{"compound": "CaMg2Rh", "space_group": "Pnma", "method": "r2SCAN", "computed bandgap energy [eV]": 0.0}
{"compound": "Al₂O₃", "space_group": "P6₃/mmc, no. 194", "system": "(101̄0) face, film thickness 5.2 Å", "method": "sX-LDA", "computed bandgap energy [eV]": 4.5, "experimental value": "bulk Al2O3 (sapphire, R-3c): band gap 9.0 eV (300 K)"}
{"compound": "BeZnTe₂", "space_group": "Cm, no. 8", "method": "LDA", "computed bandgap energy [eV]": 1.7}
{"compound": "LaNi₄Zn₂", "space_group": "I4/mmm, no. 139", "method": "PBEsol", "computed bandgap energy [eV]": 0.0}